First-principles data

monoclinic HfO2 (P21/c), Ca on Hf's site next to Ta on Hf's site, charge -2, spin 1/2, about C1 symmetry, nucleus: Hf with 7 O at 2.04 to 2.24 Å, 3.58 Å from the atom with the most spin; HSE06 (remark: hardly checked against measurements for such a metal; the isotropic part lacks core polarization); isotropic ¹⁷⁷Hf hyperfine coupling a 5.81 MHz; axial ¹⁷⁷Hf hyperfine coupling b (A∥ = a + 2b) -0.24 MHz